DFT results

crystal	symmetry	case	functional	remark	result
MoTi4C5	I4/m	-	hybrid DFT (HSE06)	doubtful: it includes the strain energy of another functional's geometry	E$_{form}$ -0.86 eV/atom
W2IrRh5	Amm2	-	DFT-PBEsol	-	B$_0$ 332 GPa
LiIrO2	R-3m	-	MACE-MPA-0 (machine-learned potential)	without LO-TO splitting	highest phonon wavenumber at q = 0 (without LO–TO splitting) 468 cm⁻¹
Zn$_7$HgS$_6$Te$_2$	No. 156	+2% biaxial strain in the (0001) plane	GW (G₀W₀@r2SCAN)	-	theoretical energy band gap 1.28 eV
W$_7$Mo	No. 123	-	DFT (LDA)	doubtful	DOS near E$_F$ (about ±0.2 eV) 0.532 states/eV per atom
Zn$_3$HgSeTe$_3$	No. 25	+1.12% shear strain between [100] and [010]	DFT (r2SCAN)	-	energy difference ΔE with respect to the unstrained lattice 0.158 meV/atom; stress in shear 0.159 GPa
PdMoTi	No. 129	-	DFT (r2SCAN)	without LO-TO splitting	highest phonon wavenumber at q = 0 (without LO–TO splitting) 289 cm⁻¹
TaAuF$_6$	No. 132	-	SevenNet-0 (machine-learned potential)	doubtful: the cell is unstable against strain in DFT	elastic stiffness constant C$_{11}$ 68.70 GPa; elastic stiffness constant C$_{12}$ 52.65 GPa; elastic stiffness constant C$_{13}$ 40.25 GPa; elastic stiffness constant C$_{33}$ 57.47 GPa; elastic stiffness constant C$_{44}$ -7.49 GPa
InZnAgMn	No. 99	-0.75% uniaxial strain along [110]	AM05	-	atomic volume 15.9 Å³ per atom
Cd$_2$Ru	No. 123	-	hybrid DFT (HSE06)	-	theoretical energy band gap 0.00 eV
Sr2AgO2I	R-3m	-	G0W0+BSE	-	E$_b$ (lowest direct exciton) 0.792 eV; first bright exciton energy E$_X$ 3.853 eV; RI at 589 nm (incl. excitons) 2.131
delafossite CuYO$_2$	No. 166	-1% uniaxial strain along [11-20]	DFT (r2SCAN)	-	atomic volume 15.2 Å³ per atom